1. a Si dangling bond (backed by two Si and one O) near the interface of Al2O3 on Si(001), 0.6 Å into the Si from interface 1, the upper (001) face of Si against Al2O3, total charge 0, reaction: Si-H + H2O → Si-OH + H2: r2SCAN meta-GGA (remark: one path at one site in one model; not checked against measurements) E_a (forward) 1.31 eV, E_a,rev 1.30 eV, total-energy change from initial to final state 0.02 eV
2. monoclinic HfO2 (P21/c), Ru on Hf's site, charge 0, spin 1, about C1 symmetry, nucleus: Ru with 6 O at 1.92 to 2.19 Å, part of the defect and with the most spin: DD-PBE0 on HSE06 geometries atomic spin population (Voronoi partitioning) 1.573 electrons
3. reaction Al(CH3CH(CH2)CH3)2(CH3)* → Al(CH3CH(CH2)CH3)(CH3)* + CH3CH(CH2)CH3* on Al-terminated Al3Ti(110): optB88-vdW//rev-vdW-DF2 (remark: this method puts whole depositions too far uphill) ΔE of reaction with adsorbates at infinite separation -0.29 eV
4. a-Al2O3 slab with 7.2 surface OH per nm², butyltrihydroxysilane adsorbed, cell footprint 1.11 nm²: HSE06-D3(BJ)//r²SCAN+rVV10 (remark: not checked against measurements; one patch of a glass that a learned potential made; the slab has a lower form) molecular adsorption energy (negative if bound) -2.05 eV
5. Al2Pt (Fm-3m), fluorite structure, uniaxial tension along [110], all other stress components relaxed: r2SCAN meta-GGA (remark: past the peak, where the crystal may have given way; past the first instability in r2SCAN) strain energy at 22.5% tensile strain 329.4 meV/atom
6. (0001) surface of β-Si3N4 with NH2 and NH coverages of 6.0 and 6.0 nm⁻², Si atom (bonded to 2 H and 2 I, and to N of the surface) of intact adsorbed SiH2I2, surface coverage 0.67 nm⁻²: PBEsol ΔSCF on r²SCAN+rVV10 geometries (remark: its lab check passed, but had no case like this) Si 2p3/2 binding energy (referenced to the vacuum level of the adsorbate-free surface, calibrated to one measured line) 105.11 eV, Si 2p3/2 BE shift from the substrate signal 0.56 eV
7. asymmetric 90° grain boundary (-2 -2 1)/(1 2 -2) in C49 ZrSi2: r2SCAN meta-GGA (remark: nearly the same lattice carries on across it, as at a twin) interface excess volume per area 0.11 angstrom, smallest distance between two Si atoms 2.34 angstrom, minimum Si–Zr separation 2.59 angstrom, smallest distance between two Zr atoms 2.98 angstrom
8. H-covered Si0.75Ge0.25(001)-2×1, strained to the lattice of Si (−1.0%), reaction H* + H* → H2(g) (recombinative desorption) at the two atoms of one dimer (Ge-H and Ge-H), 2.36 nm² cell: rev-vdW-DF2//r²SCAN+rVV10 (remark: r2SCAN+rVV10 missed its lab check on barriers; one random arrangement of the alloy) energy barrier 2.01 eV, ΔE‡_rev (adsorbed products) 0.97 eV
9. elementary step AlClI2* → AlI2* + Cl* at the Al/Ni-terminated (110) surface of NiAl: rev-vdW-DF2 (remark: this method missed its lab check; a pose with a barely broken bond is lower) energy barrier for the surface reaction from the adsorbed initial state 0.42 eV
10. scission of SiCl2F2* into SiCl2F* and F* on Si-terminated MnP-type RhSi(011) (cell axes ordered b < a < c): optB88-vdW//rev-vdW-DF2 (remark: not checked against measurements) ΔE of reaction with adsorbates at infinite separation -1.06 eV
11. surface decomposition of Mo(CH2CHCH2)* to Mo* + CH2CHCH2* over Mo(321): r²SCAN+rVV10//rev-vdW-DF2 (remark: this method puts whole depositions too far uphill) ΔE of reaction with adsorbates at infinite separation 0.02 eV
12. Ge (Fd-3m), in tension along [211], other stresses relaxed: RPBE tensile Cauchy stress σ at a strain of 15% 10.4 GPa, tensile Cauchy stress σ at a strain of 17.5% 10.8 GPa, tensile Cauchy stress σ at a strain of 20% 10.9 GPa, tensile Cauchy stress σ at a strain of 21.2% 10.8 GPa, tensile Cauchy stress σ at a strain of 22.5% 10.3 GPa